Computed values

| compound | space group | functional | remark | result |
|---|---|---|---|---|
| CaMgGe<sub>2</sub>P<sub>4</sub> | I-4 | PET-OMat-S (machine-learned potential) | doubtful: the cell is unstable against strain in DFT | elastic constant C<sub>44</sub> 27.18 GPa; Poisson's ratio (Voigt–Reuss–Hill average) 0.320; aggregate compressional wave velocity V<sub>P</sub> 4.954 km/s; polycrystalline transverse sound velocity 2.549 km/s; Θ<sub>D</sub> (elastic) 297.9 K |
| Si<sub>3</sub>Ge<sub>2</sub>Sn | I-4m2 | GFN1-xTB (tight binding) | - | elastic constant C<sub>44</sub> 37.42 GPa; Poisson's ratio (Voigt–Reuss–Hill average) 0.312; theoretical Vickers hardness (H<sub>v</sub>, empirical model) 5.047 GPa; aggregate compressional wave velocity V<sub>P</sub> 5.524 km/s; polycrystalline transverse sound velocity 2.889 km/s; Θ<sub>D</sub> (elastic) 333.3 K |
| Y<sub>4</sub>Si<sub>2</sub>N | I4/mmm | PET-OMAD-S (machine-learned potential) | - | elastic constant C<sub>44</sub> 39.78 GPa; Poisson's ratio (Voigt–Reuss–Hill average) 0.243; aggregate compressional wave velocity V<sub>P</sub> 5.850 km/s; polycrystalline transverse sound velocity 3.410 km/s; Θ<sub>D</sub> (elastic) 402.4 K |
| TaAg<sub>3</sub>S<sub>3</sub>Se | R3m | PET-OMat-S (machine-learned potential) | - | elastic constant C<sub>44</sub> 14.78 GPa; Poisson's ratio (Voigt–Reuss–Hill average) 0.292; aggregate compressional wave velocity V<sub>P</sub> 2.739 km/s; polycrystalline transverse sound velocity 1.484 km/s; Θ<sub>D</sub> (elastic) 160.4 K |
| Cd<sub>4</sub>ZnS<sub>2</sub>Te<sub>3</sub> | R3m | MACE-MPA-0 (machine-learned potential) | - | elastic constant C<sub>44</sub> 12.31 GPa; Poisson's ratio (Voigt–Reuss–Hill average) 0.339; aggregate compressional wave velocity V<sub>P</sub> 3.422 km/s; polycrystalline transverse sound velocity 1.691 km/s; Θ<sub>D</sub> (elastic) 179.9 K |
| YNi3Cu2 | P6/mmm | MACE-MPA-0 (machine-learned potential) | - | elastic constant C<sub>44</sub> 57.76 GPa; Poisson's ratio (Voigt–Reuss–Hill average) 0.284; aggregate compressional wave velocity V<sub>P</sub> 5.201 km/s; polycrystalline transverse sound velocity 2.856 km/s; Θ<sub>D</sub> (elastic) 391.4 K |
| In<sub>5</sub>P<sub>2</sub>Bi<sub>3</sub> | I-4m2 | MACE-MPA-0 (machine-learned potential) | - | elastic constant C<sub>44</sub> 14.32 GPa; Poisson's ratio (Voigt–Reuss–Hill average) 0.381; aggregate compressional wave velocity V<sub>P</sub> 3.006 km/s; polycrystalline transverse sound velocity 1.318 km/s; Θ<sub>D</sub> (elastic) 136.6 K |
| Rb2CdO2 | I4/mmm | MACE-MPA-0 (machine-learned potential) | - | elastic constant C<sub>44</sub> 7.04 GPa; Poisson's ratio (Voigt–Reuss–Hill average) 0.291; aggregate compressional wave velocity V<sub>P</sub> 2.853 km/s; polycrystalline transverse sound velocity 1.549 km/s; Θ<sub>D</sub> (elastic) 173.1 K |
| InAsSnS | R3m | PET-OMat-S (machine-learned potential) | - | elastic constant C<sub>44</sub> 19.57 GPa; Poisson's ratio (Voigt–Reuss–Hill average) 0.290; aggregate compressional wave velocity V<sub>P</sub> 3.121 km/s; polycrystalline transverse sound velocity 1.698 km/s; Θ<sub>D</sub> (elastic) 184.2 K |
| PbSiS4 | I-4 | PET-OMat-S (machine-learned potential) | - | elastic constant C<sub>44</sub> 11.67 GPa; Poisson's ratio (Voigt–Reuss–Hill average) 0.242; aggregate compressional wave velocity V<sub>P</sub> 2.512 km/s; polycrystalline transverse sound velocity 1.466 km/s; Θ<sub>D</sub> (elastic) 157.9 K |
| Ga<sub>2</sub>CoNb | P4/mmm | PET-OMat-S (machine-learned potential) | - | elastic constant C<sub>44</sub> 95.17 GPa; Poisson's ratio (Voigt–Reuss–Hill average) 0.312; aggregate compressional wave velocity V<sub>P</sub> 5.332 km/s; polycrystalline transverse sound velocity 2.789 km/s; Θ<sub>D</sub> (elastic) 382.4 K |
| TiLi<sub>2</sub>TeO<sub>6</sub> | R3 | MACE-MPA-0 (machine-learned potential) | - | elastic constant C<sub>44</sub> 9.59 GPa; ω<sub>max</sub>(Γ) of the simulation cell 656.3 cm⁻¹; Poisson's ratio (Voigt–Reuss–Hill average) 0.334; aggregate compressional wave velocity V<sub>P</sub> 5.070 km/s; polycrystalline transverse sound velocity 2.530 km/s; Θ<sub>D</sub> (elastic) 378.4 K |